r2SCAN meta-GGA predicts that Ag$_5$In (space group Amm2, no. 38) has a DOS at the Fermi level of 0.24 per eV per atom.
r2SCAN meta-GGA gives Y$_2$Ag$_5$Zn$_5$ (space group Pmmm, no. 47) a DOS at the Fermi level of 0.46 per eV per atom.
r2SCAN meta-GGA gives HoAuIn (space group P$\bar{6}$2m, no. 189) a DOS at the Fermi level of 0.32 per eV per atom.
r2SCAN meta-GGA gives ScNiRhPd (space group Pmmm, no. 47) a DOS at the Fermi level of 0.66 per eV per atom.
r2SCAN meta-GGA gives HfNb2 (space group I4/mmm) a DOS at the Fermi level of 1.33 per eV per atom.
r2SCAN meta-GGA predicts that Fe$_2$Ru$_3$Ir$_7$ (space group Fmmm, no. 69) has a DOS at the Fermi level of 0.83 per eV per atom.
r2SCAN meta-GGA gives Y4Pd12Ga (space group Im-3m) a DOS at the Fermi level of 0.13 per eV per atom.
r2SCAN meta-GGA gives IrPt$_3$Ge$_4$ (space group Pm, no. 6) a DOS at the Fermi level of 0.27 per eV per atom.